First-principles data

MEAM (force field) run on trigonal Co5Cu [P-3m1, No. 164] finished: lowest q = 0 optical phonon frequency ν_opt (minus sign if imaginary) = 69.97 1/cm
PBEsol run on rhombohedral BaAl2SnO6 [R32, No. 155] finished: hole conductivity effective mass (directional harmonic mean) = 1.066 m_e
LDA run on trigonal ordered MoS0.5Se0.5Te [P3m1, No. 156] finished: volume = 20.7 Å^3/atom
PET-OMAD-S (machine-learned potential) run on Na4AsBr [I4/mmm], -3% biaxial strain in the (001) plane, other dimensions held finished: total energy per atom referenced to zero strain = 7.578 meV per atom, average in-plane stress (tensile positive) = -1.535 GPa
optB86b-vdW run on cubic CuZn [Pm-3m, No. 221], cell parameters taken from AuZn finished: average DOS within approximately ±0.2 eV of the Fermi level = 0.282 states/eV per atom, average band velocity magnitude at EF = 13.24 10⁵ m/s
LDA (VWN) run on hexagonal Ti5Ga4 [P63/mcm, No. 193], uniaxial [0001] strain of +1% finished: average DOS within approximately ±0.4 eV of the Fermi level = 1.105 states/eV per atom
PBEsol run on L10 FePt [P4/mmm, No. 123], (001) biaxial strain, ε = +1% finished: lowest q = 0 optical phonon frequency ν_opt (minus sign if imaginary) = 167.3 1/cm
PBEsol run on trigonal Sn4C3Ge [P3m1, No. 156], (11-20) biaxial strain, ε = -0.75% finished: lattice parameter along the a axis = 3.654 Å, cell parameter along the c axis = 12.59 Å, ρ_calc = 6.603 g/cm^3, average nearest-neighbor distance ⟨dNN⟩ = 2.233 Å, shortest C–X distance (X in the first shell) = 2.178 Å, longest center-to-vertex distance in the C coordination polyhedron = 2.226 Å
PBEsol run on tetragonal Be12V [I4/mmm, No. 139], (001) biaxial strain, ε = -1% finished: relative change in the (001) interplanar spacing = 0.344 %
r²SCAN run on cubic HfSn [Pm-3m, No. 221] finished: average DOS within approximately ±0.2 eV of the Fermi level = 1.176 states/eV per atom, average band velocity magnitude at EF = 3.724 10⁵ m/s
PBEsol run on orthorhombic ordered Hf0.25Zr0.75O2 [Pmmm, No. 47], cell parameters taken from HfTi3O8 (remark: doubtful) finished: conduction-band effective mass = 0.66 m_e
rev-vdW-DF2 run on cotunnite-type SnCl2 [Pnma, No. 62], (100) biaxial strain, ε = +1.5% finished: hole conductivity effective mass (directional harmonic mean) = 1.403 m_e, total energy per atom referenced to zero strain = 0.944 meV per atom, average in-plane stress (tensile positive) = 0.549 GPa
PBE+U run on orthorhombic RbFeTa2O7 [Pmc21, No. 26] finished: net magnetization = 0.00 Bohr magnetons per atom
SevenNet-l3i5 (machine-learned potential) run on tetragonal K2ReF4Cl2 [P4/mmm, No. 123] finished: formation enthalpy = -1.70 eV per atom
r²SCAN run on hexagonal MoVSe4 [P-6m2, No. 187] finished: net magnetization = 0.16 Bohr magnetons per atom
PBEsol run on cubic Mg3WS6 [Fm-3m, No. 225] finished: volume = 21.0 Å^3/atom